Relaxed structures from a DFT study of the etch step *TaO + *Cl → TaOCl(g) (the Ta is an adatom, and takes Cl from the terrace) on Ta(110) with 4.9 Cl per nm² on its terrace

They can include metastable forms and reference structures, such as a clean host or a free molecule. Learned potentials proposed many of the starting structures, and made any amorphous part.

A slab (Cl6OTa65), relaxed in r2SCAN+rVV10 with the first 32 atoms held:
72
Lattice="11.4097 0 0 -3.8032 10.7572 0 0 0 22.5" pbc="T T F"
Ta 0.951 1.345 6
Ta 3.803 1.345 6
Ta 6.656 1.345 6
Ta 9.508 1.345 6
Ta 0 4.034 6
Ta 2.852 4.034 6
Ta 5.705 4.034 6
Ta 8.557 4.034 6
Ta -0.951 6.723 6
Ta 1.902 6.723 6
Ta 4.754 6.723 6
Ta 7.606 6.723 6
Ta -1.902 9.412 6
Ta 0.951 9.412 6
Ta 3.803 9.412 6
Ta 6.656 9.412 6
Ta 0 0 8.329
Ta 2.852 0 8.329
Ta 5.705 0 8.329
Ta 8.557 0 8.329
Ta -0.951 2.689 8.329
Ta 1.902 2.689 8.329
Ta 4.754 2.689 8.329
Ta 7.606 2.689 8.329
Ta -1.902 5.379 8.329
Ta 0.951 5.379 8.329
Ta 3.803 5.379 8.329
Ta 6.656 5.379 8.329
Ta -2.852 8.068 8.329
Ta 0 8.068 8.329
Ta 2.852 8.068 8.329
Ta 5.705 8.068 8.329
Ta 2.832 4.003 10.57
Ta 5.726 3.999 10.607
Ta 8.573 4.028 10.612
Ta 1.896 6.741 10.635
Ta 4.783 6.735 10.579
Ta -1.889 9.401 10.61
Ta 0.952 9.411 10.648
Ta 6.669 9.424 10.586
Ta 3.839 1.333 10.696
Ta 6.671 1.334 10.67
Ta 9.497 1.331 10.668
Ta 0.965 1.359 10.666
Ta -0.001 4.061 10.675
Ta -0.963 6.715 10.671
Ta 7.605 6.716 10.67
Ta 3.81 9.414 10.661
Ta 3.75 5.258 12.714
Ta 7.664 2.778 12.912
Ta 9.441 5.301 12.911
Ta -2.785 8.124 12.923
Ta 5.748 8.139 12.857
Ta -1.021 10.727 12.899
Ta 7.621 10.676 12.871
Ta 4.827 2.68 13.013
Ta 10.449 2.698 12.987
Ta 1.967 2.758 12.97
Ta 0.982 5.414 12.975
Ta 6.593 5.352 12.96
Ta 2.955 8.015 13.014
Ta -0.005 8.099 13
Ta 1.885 10.699 12.972
Ta 4.732 10.751 12.999
O 6.241 6.809 14.445
Cl 10.149 0.907 14.817
Cl 6.822 1.323 14.789
Cl 3.298 1.57 14.813
Cl 0.487 3.758 14.838
Ta 4.409 6.433 14.828
Cl -1.468 6.919 14.815
Cl 1.461 9.012 14.884

A slab (Cl6OTa65), relaxed in r2SCAN+rVV10 with the first 32 atoms held:
72
Lattice="11.4097 0 0 -3.8032 10.7572 0 0 0 22.5" pbc="T T F"
Ta 0.951 1.345 6
Ta 3.803 1.345 6
Ta 6.656 1.345 6
Ta 9.508 1.345 6
Ta 0 4.034 6
Ta 2.852 4.034 6
Ta 5.705 4.034 6
Ta 8.557 4.034 6
Ta -0.951 6.723 6
Ta 1.902 6.723 6
Ta 4.754 6.723 6
Ta 7.606 6.723 6
Ta -1.902 9.412 6
Ta 0.951 9.412 6
Ta 3.803 9.412 6
Ta 6.656 9.412 6
Ta 0 0 8.329
Ta 2.852 0 8.329
Ta 5.705 0 8.329
Ta 8.557 0 8.329
Ta -0.951 2.689 8.329
Ta 1.902 2.689 8.329
Ta 4.754 2.689 8.329
Ta 7.606 2.689 8.329
Ta -1.902 5.379 8.329
Ta 0.951 5.379 8.329
Ta 3.803 5.379 8.329
Ta 6.656 5.379 8.329
Ta -2.852 8.068 8.329
Ta 0 8.068 8.329
Ta 2.852 8.068 8.329
Ta 5.705 8.068 8.329
Ta 0.946 1.335 10.642
Ta 3.817 1.332 10.618
Ta 2.845 4.03 10.552
Ta 5.709 4.017 10.637
Ta 8.559 4.042 10.589
Ta -0.001 4.057 10.638
Ta 1.875 6.736 10.617
Ta 4.767 6.762 10.61
Ta 0.945 9.417 10.603
Ta 6.657 9.409 10.642
Ta 6.668 1.33 10.675
Ta 9.51 1.351 10.677
Ta -0.975 6.727 10.693
Ta 7.606 6.716 10.692
Ta -1.9 9.406 10.682
Ta 3.793 9.423 10.669
Ta 3.745 5.487 12.73
Ta 1.925 2.697 12.841
Ta 7.718 2.761 12.839
Ta 4.757 2.683 12.945
Ta 9.441 5.272 12.912
Ta 0.036 8.156 12.915
Ta 1.847 10.684 12.919
Ta 2.9 0.025 12.963
Ta 8.584 0.004 13.045
Ta -0.907 2.711 12.975
Ta 6.539 5.285 13.045
Ta 0.953 5.393 12.977
Ta 2.797 8.083 12.958
Ta 5.701 8.11 12.968
Ta 7.593 10.707 12.97
Ta 8.519 8.023 13.057
O 4.898 4.378 14.244
Cl 6.571 1.496 14.715
Ta 2.909 4.14 14.746
Cl -0.848 6.616 14.739
Cl -2.314 9.801 14.847
Cl 10.081 1.054 14.869
Cl 6.984 7.021 14.899
Cl 4.187 9.017 14.861

A slab (Cl6OTa65), relaxed in r2SCAN+rVV10 with the first 32 atoms held:
72
Lattice="11.4097 0 0 -3.8032 10.7572 0 0 0 22.5" pbc="T T F"
Ta 0.951 1.345 6
Ta 3.803 1.345 6
Ta 6.656 1.345 6
Ta 9.508 1.345 6
Ta 0 4.034 6
Ta 2.852 4.034 6
Ta 5.705 4.034 6
Ta 8.557 4.034 6
Ta -0.951 6.723 6
Ta 1.902 6.723 6
Ta 4.754 6.723 6
Ta 7.606 6.723 6
Ta -1.902 9.412 6
Ta 0.951 9.412 6
Ta 3.803 9.412 6
Ta 6.656 9.412 6
Ta 0 0 8.329
Ta 2.852 0 8.329
Ta 5.705 0 8.329
Ta 8.557 0 8.329
Ta -0.951 2.689 8.329
Ta 1.902 2.689 8.329
Ta 4.754 2.689 8.329
Ta 7.606 2.689 8.329
Ta -1.902 5.379 8.329
Ta 0.951 5.379 8.329
Ta 3.803 5.379 8.329
Ta 6.656 5.379 8.329
Ta -2.852 8.068 8.329
Ta 0 8.068 8.329
Ta 2.852 8.068 8.329
Ta 5.705 8.068 8.329
Ta 3.797 1.335 10.608
Ta 9.52 1.339 10.64
Ta -0.024 4.017 10.597
Ta 2.874 4.036 10.628
Ta 8.543 4.045 10.626
Ta -0.973 6.736 10.64
Ta 1.905 6.734 10.558
Ta 4.774 6.691 10.608
Ta 0.937 9.406 10.624
Ta 6.657 1.343 10.687
Ta 0.969 1.359 10.655
Ta 5.713 4.012 10.665
Ta 7.604 6.739 10.658
Ta -1.914 9.446 10.712
Ta 3.81 9.405 10.651
Ta 6.67 9.401 10.663
Ta 0.815 5.374 12.726
Ta 8.619 0.004 12.943
Ta 4.727 2.565 12.887
Ta 7.693 2.69 12.942
Ta 10.424 2.732 12.912
Ta 9.464 5.35 12.94
Ta 2.852 8.027 12.867
Ta 5.645 7.994 12.904
Ta 1.891 10.694 12.949
Ta 0.029 0.07 12.969
Ta 2.915 0.073 12.984
Ta 2 2.831 13.027
Ta 3.813 5.368 12.963
Ta 6.689 5.402 13.006
Ta 0.033 8.073 12.967
Ta 8.502 8.1 13.048
O 2.248 4.66 14.249
Cl 7.138 0.998 14.79
Cl 0.471 1.803 14.844
Cl 5.371 4.115 14.783
Ta 1.761 6.575 14.767
Cl -1.389 9.175 14.841
Cl 6.355 9.544 14.782
Cl 8.178 6.325 14.917

A slab (Cl6OTa65, net moment 0.6 μB), relaxed in r2SCAN+rVV10 with the first 32 atoms held:
72
Lattice="11.4097 0 0 -3.8032 10.7572 0 0 0 22.5" pbc="T T F"
Ta 0.951 1.345 6
Ta 3.803 1.345 6
Ta 6.656 1.345 6
Ta 9.508 1.345 6
Ta 0 4.034 6
Ta 2.852 4.034 6
Ta 5.705 4.034 6
Ta 8.557 4.034 6
Ta -0.951 6.723 6
Ta 1.902 6.723 6
Ta 4.754 6.723 6
Ta 7.606 6.723 6
Ta -1.902 9.412 6
Ta 0.951 9.412 6
Ta 3.803 9.412 6
Ta 6.656 9.412 6
Ta 0 0 8.329
Ta 2.852 0 8.329
Ta 5.705 0 8.329
Ta 8.557 0 8.329
Ta -0.951 2.689 8.329
Ta 1.902 2.689 8.329
Ta 4.754 2.689 8.329
Ta 7.606 2.689 8.329
Ta -1.902 5.379 8.329
Ta 0.951 5.379 8.329
Ta 3.803 5.379 8.329
Ta 6.656 5.379 8.329
Ta -2.852 8.068 8.329
Ta 0 8.068 8.329
Ta 2.852 8.068 8.329
Ta 5.705 8.068 8.329
Ta 0.94 1.328 10.632
Ta 3.813 1.336 10.619
Ta 2.842 4.033 10.553
Ta 5.706 4.02 10.638
Ta 8.56 4.041 10.59
Ta 0 4.055 10.642
Ta 1.874 6.737 10.619
Ta 4.768 6.769 10.606
Ta 0.946 9.422 10.603
Ta 6.655 9.41 10.641
Ta 6.664 1.334 10.676
Ta 9.508 1.352 10.677
Ta -0.973 6.727 10.693
Ta 7.608 6.716 10.694
Ta -1.899 9.404 10.684
Ta 3.792 9.427 10.669
Ta 3.743 5.491 12.723
Ta 1.917 2.695 12.826
Ta 7.716 2.766 12.839
Ta 9.444 5.269 12.908
Ta 0.039 8.159 12.911
Ta 1.844 10.693 12.921
Ta 2.897 0.026 12.962
Ta 8.582 0.007 13.044
Ta -0.909 2.711 12.981
Ta 4.747 2.695 12.951
Ta 6.534 5.292 13.047
Ta 0.961 5.399 13.001
Ta 2.797 8.085 12.955
Ta 5.699 8.113 12.966
Ta 7.589 10.711 12.966
Ta 8.521 8.024 13.061
O 4.893 4.395 14.237
Cl 6.56 1.511 14.718
Cl -0.873 6.637 14.734
Ta 2.882 4.135 14.753
Cl -2.321 9.814 14.847
Cl 10.078 1.054 14.871
Cl 6.976 7.029 14.901
Cl 4.182 9.022 14.859

A slab (Cl5Ta64), relaxed in r2SCAN+rVV10 with the first 32 atoms held:
69
Lattice="11.4097 0 0 -3.8032 10.7572 0 0 0 22.5" pbc="T T F"
Ta 0.951 1.345 6
Ta 3.803 1.345 6
Ta 6.656 1.345 6
Ta 9.508 1.345 6
Ta 0 4.034 6
Ta 2.852 4.034 6
Ta 5.705 4.034 6
Ta 8.557 4.034 6
Ta -0.951 6.723 6
Ta 1.902 6.723 6
Ta 4.754 6.723 6
Ta 7.606 6.723 6
Ta -1.902 9.412 6
Ta 0.951 9.412 6
Ta 3.803 9.412 6
Ta 6.656 9.412 6
Ta 0 0 8.329
Ta 2.852 0 8.329
Ta 5.705 0 8.329
Ta 8.557 0 8.329
Ta -0.951 2.689 8.329
Ta 1.902 2.689 8.329
Ta 4.754 2.689 8.329
Ta 7.606 2.689 8.329
Ta -1.902 5.379 8.329
Ta 0.951 5.379 8.329
Ta 3.803 5.379 8.329
Ta 6.656 5.379 8.329
Ta -2.852 8.068 8.329
Ta 0 8.068 8.329
Ta 2.852 8.068 8.329
Ta 5.705 8.068 8.329
Ta 0.943 1.336 10.64
Ta 3.813 1.357 10.63
Ta 0.007 4.036 10.629
Ta 2.849 4.036 10.598
Ta 5.696 4.02 10.63
Ta 8.574 4.05 10.609
Ta 1.902 6.716 10.628
Ta 4.759 6.734 10.64
Ta 0.941 9.392 10.609
Ta 6.663 1.34 10.668
Ta 9.497 1.346 10.697
Ta -0.951 6.724 10.651
Ta 7.604 6.713 10.659
Ta -1.893 9.418 10.658
Ta 3.798 9.422 10.696
Ta 6.664 9.407 10.658
Ta 1.925 2.727 12.822
Ta 3.775 5.344 12.822
Ta 2.878 0.064 12.915
Ta 4.73 2.707 12.905
Ta 7.629 2.805 12.872
Ta -1.862 5.329 12.877
Ta 6.605 5.334 12.916
Ta 0.935 5.389 12.873
Ta 0.06 8.047 12.878
Ta 1.799 10.696 12.872
Ta -0.93 2.718 12.953
Ta 2.831 8.039 12.952
Ta -2.829 8.051 12.961
Ta 5.728 8.051 12.953
Ta -3.779 10.741 12.952
Ta 8.558 -0.001 13.061
Cl 6.68 1.327 14.696
Cl 7.233 6.904 14.795
Cl -2.194 9.704 14.794
Cl 10.11 1.048 14.853
Cl 4.283 8.943 14.853

A slab (Cl5Ta64), relaxed in r2SCAN+rVV10 with the first 32 atoms held:
69
Lattice="11.4097 0 0 -3.8032 10.7572 0 0 0 22.5" pbc="T T F"
Ta 0.951 1.345 6
Ta 3.803 1.345 6
Ta 6.656 1.345 6
Ta 9.508 1.345 6
Ta 0 4.034 6
Ta 2.852 4.034 6
Ta 5.705 4.034 6
Ta 8.557 4.034 6
Ta -0.951 6.723 6
Ta 1.902 6.723 6
Ta 4.754 6.723 6
Ta 7.606 6.723 6
Ta -1.902 9.412 6
Ta 0.951 9.412 6
Ta 3.803 9.412 6
Ta 6.656 9.412 6
Ta 0 0 8.329
Ta 2.852 0 8.329
Ta 5.705 0 8.329
Ta 8.557 0 8.329
Ta -0.951 2.689 8.329
Ta 1.902 2.689 8.329
Ta 4.754 2.689 8.329
Ta 7.606 2.689 8.329
Ta -1.902 5.379 8.329
Ta 0.951 5.379 8.329
Ta 3.803 5.379 8.329
Ta 6.656 5.379 8.329
Ta -2.852 8.068 8.329
Ta 0 8.068 8.329
Ta 2.852 8.068 8.329
Ta 5.705 8.068 8.329
Ta 3.803 1.345 10.639
Ta 6.654 1.335 10.605
Ta 0.952 1.355 10.604
Ta -0.016 4.018 10.612
Ta 5.72 4.031 10.627
Ta -0.937 6.734 10.62
Ta 4.74 6.713 10.618
Ta -1.918 9.416 10.628
Ta 3.819 9.429 10.612
Ta 9.508 1.345 10.659
Ta 2.851 4.044 10.71
Ta 8.558 4.034 10.672
Ta 1.901 6.723 10.669
Ta 7.606 6.724 10.651
Ta 0.952 9.402 10.71
Ta 6.654 9.413 10.671
Ta 0.046 0.12 12.924
Ta 7.561 2.569 12.927
Ta -0.933 2.706 12.893
Ta 4.817 2.692 12.859
Ta 0.845 5.318 12.868
Ta 6.642 5.356 12.881
Ta -1.867 5.49 12.925
Ta 5.67 7.956 12.922
Ta -2.839 8.09 12.881
Ta 2.957 8.129 12.868
Ta 4.736 10.741 12.893
Ta -1.013 10.755 12.857
Ta 5.765 0.062 12.965
Ta 1.842 2.628 12.963
Ta 3.866 5.43 12.993
Ta -0.063 8.017 12.995
Cl 8.39 4.141 14.708
Cl 1.897 6.727 14.691
Cl 6.818 9.309 14.705
Cl 3.348 3.593 14.771
Cl 0.451 9.856 14.772

A slab (Cl6OTa65), relaxed in r2SCAN+rVV10 with the first 32 atoms held:
72
Lattice="11.4097 0 0 -3.8032 10.7572 0 0 0 22.5" pbc="T T F"
Ta 0.951 1.345 6
Ta 3.803 1.345 6
Ta 6.656 1.345 6
Ta 9.508 1.345 6
Ta 0 4.034 6
Ta 2.852 4.034 6
Ta 5.705 4.034 6
Ta 8.557 4.034 6
Ta -0.951 6.723 6
Ta 1.902 6.723 6
Ta 4.754 6.723 6
Ta 7.606 6.723 6
Ta -1.902 9.412 6
Ta 0.951 9.412 6
Ta 3.803 9.412 6
Ta 6.656 9.412 6
Ta 0 0 8.329
Ta 2.852 0 8.329
Ta 5.705 0 8.329
Ta 8.557 0 8.329
Ta -0.951 2.689 8.329
Ta 1.902 2.689 8.329
Ta 4.754 2.689 8.329
Ta 7.606 2.689 8.329
Ta -1.902 5.379 8.329
Ta 0.951 5.379 8.329
Ta 3.803 5.379 8.329
Ta 6.656 5.379 8.329
Ta -2.852 8.068 8.329
Ta 0 8.068 8.329
Ta 2.852 8.068 8.329
Ta 5.705 8.068 8.329
Ta 3.829 1.342 10.629
Ta 6.656 1.312 10.61
Ta 0.961 1.352 10.611
Ta -0.027 4.03 10.621
Ta 2.856 4.017 10.566
Ta -0.963 6.734 10.602
Ta 1.904 6.721 10.637
Ta 4.772 6.738 10.575
Ta 9.505 1.362 10.707
Ta 5.723 4.009 10.657
Ta 8.56 4.036 10.67
Ta 7.597 6.709 10.675
Ta -1.876 9.436 10.684
Ta 0.953 9.399 10.682
Ta 3.788 9.399 10.655
Ta 6.659 9.438 10.676
Ta 3.956 5.376 12.743
Ta 1.874 2.686 12.846
Ta 7.543 2.593 12.872
Ta 0.966 5.361 12.898
Ta -1.839 5.468 12.904
Ta -0.091 7.998 12.883
Ta 5.596 8.052 12.87
Ta 1.983 10.746 12.947
Ta 0.066 0.117 12.962
Ta 2.919 0.065 12.965
Ta -0.934 2.762 13.028
Ta 6.702 5.336 12.991
Ta 2.857 7.941 13.024
Ta -2.851 8.071 12.981
Ta 4.755 10.702 12.953
Ta 4.767 2.631 13.092
O 2.44 5.985 14.235
Cl 8.502 4.063 14.732
Cl 9.946 0.931 14.832
Ta 2.928 4.126 14.847
Cl 6.976 7.162 14.808
Cl 1.247 9.082 14.785
Cl -2.304 9.795 14.814
Cl 4.605 2.723 15.775

A slab (Cl6OTa65), relaxed in r2SCAN+rVV10 with the first 32 atoms held:
72
Lattice="11.4097 0 0 -3.8032 10.7572 0 0 0 22.5" pbc="T T F"
Ta 0.951 1.345 6
Ta 3.803 1.345 6
Ta 6.656 1.345 6
Ta 9.508 1.345 6
Ta 0 4.034 6
Ta 2.852 4.034 6
Ta 5.705 4.034 6
Ta 8.557 4.034 6
Ta -0.951 6.723 6
Ta 1.902 6.723 6
Ta 4.754 6.723 6
Ta 7.606 6.723 6
Ta -1.902 9.412 6
Ta 0.951 9.412 6
Ta 3.803 9.412 6
Ta 6.656 9.412 6
Ta 0 0 8.329
Ta 2.852 0 8.329
Ta 5.705 0 8.329
Ta 8.557 0 8.329
Ta -0.951 2.689 8.329
Ta 1.902 2.689 8.329
Ta 4.754 2.689 8.329
Ta 7.606 2.689 8.329
Ta -1.902 5.379 8.329
Ta 0.951 5.379 8.329
Ta 3.803 5.379 8.329
Ta 6.656 5.379 8.329
Ta -2.852 8.068 8.329
Ta 0 8.068 8.329
Ta 2.852 8.068 8.329
Ta 5.705 8.068 8.329
Ta 0.916 1.34 10.575
Ta 3.805 1.343 10.641
Ta 6.667 1.346 10.585
Ta 9.506 1.355 10.619
Ta 2.847 4.043 10.578
Ta 5.728 4.032 10.62
Ta -0.955 6.748 10.62
Ta 1.89 6.732 10.636
Ta 4.746 6.714 10.611
Ta 8.55 4.041 10.671
Ta -0.014 4.055 10.654
Ta 7.61 6.705 10.701
Ta -1.887 9.428 10.692
Ta 0.95 9.424 10.671
Ta 3.786 9.393 10.695
Ta 6.65 9.401 10.683
Ta 5.785 0.082 12.846
Ta 1.727 2.679 12.763
Ta 8.602 0.021 12.927
Ta -0.034 0.139 12.893
Ta 7.565 2.591 12.929
Ta 4.742 2.683 12.919
Ta 10.369 2.7 12.913
Ta 3.835 5.387 12.852
Ta -1.843 5.49 12.896
Ta -0.038 8.031 12.909
Ta 6.646 5.297 13.013
Ta 2.816 8.013 12.997
Ta 5.635 7.958 12.959
Ta -2.822 8.107 13.015
Ta 2.905 0.119 13.063
Ta 0.976 5.417 13.066
O 3.234 2.09 14.262
Cl 8.757 3.933 14.743
Cl 0.807 9.603 14.749
Cl 7.107 7.044 14.839
Cl 4.299 9.144 14.802
Ta 2.796 3.956 14.861
Cl -2.574 9.946 14.85
Cl 1.118 5.357 15.774

A slab (Cl6OTa65), relaxed in r2SCAN+rVV10 with the first 32 atoms held:
72
Lattice="11.4097 0 0 -3.8032 10.7572 0 0 0 22.5" pbc="T T F"
Ta 0.951 1.345 6
Ta 3.803 1.345 6
Ta 6.656 1.345 6
Ta 9.508 1.345 6
Ta 0 4.034 6
Ta 2.852 4.034 6
Ta 5.705 4.034 6
Ta 8.557 4.034 6
Ta -0.951 6.723 6
Ta 1.902 6.723 6
Ta 4.754 6.723 6
Ta 7.606 6.723 6
Ta -1.902 9.412 6
Ta 0.951 9.412 6
Ta 3.803 9.412 6
Ta 6.656 9.412 6
Ta 0 0 8.329
Ta 2.852 0 8.329
Ta 5.705 0 8.329
Ta 8.557 0 8.329
Ta -0.951 2.689 8.329
Ta 1.902 2.689 8.329
Ta 4.754 2.689 8.329
Ta 7.606 2.689 8.329
Ta -1.902 5.379 8.329
Ta 0.951 5.379 8.329
Ta 3.803 5.379 8.329
Ta 6.656 5.379 8.329
Ta -2.852 8.068 8.329
Ta 0 8.068 8.329
Ta 2.852 8.068 8.329
Ta 5.705 8.068 8.329
Ta 0.93 1.34 10.587
Ta 3.807 1.343 10.638
Ta 6.669 1.346 10.588
Ta -0.026 4.048 10.64
Ta 2.84 4.037 10.577
Ta 5.722 4.042 10.621
Ta -0.959 6.745 10.612
Ta 4.732 6.728 10.606
Ta 3.785 9.398 10.624
Ta 9.51 1.361 10.681
Ta 8.544 4.039 10.671
Ta 1.881 6.728 10.658
Ta 7.599 6.715 10.703
Ta -1.883 9.425 10.699
Ta 0.947 9.427 10.667
Ta 6.656 9.417 10.681
Ta 1.756 2.689 12.773
Ta 5.813 0.056 12.878
Ta 7.532 2.608 12.908
Ta 4.743 2.699 12.903
Ta 3.818 5.412 12.851
Ta -1.852 5.478 12.876
Ta -0.048 8.008 12.899
Ta 5.57 8.032 12.897
Ta 2.835 8.1 12.913
Ta 4.734 10.698 12.919
Ta 0.032 0.112 12.954
Ta 10.424 2.755 12.988
Ta 6.635 5.304 13.022
Ta -2.832 8.116 13.03
Ta 2.896 0.117 13.073
Ta 0.935 5.364 13.086
O 3.268 2.084 14.268
Cl 8.495 4.107 14.734
Cl 0.86 9.535 14.741
Cl 9.871 0.976 14.8
Cl 6.981 7.16 14.813
Ta 2.84 3.965 14.862
Cl -2.474 9.895 14.892
Cl 1.154 5.373 15.766
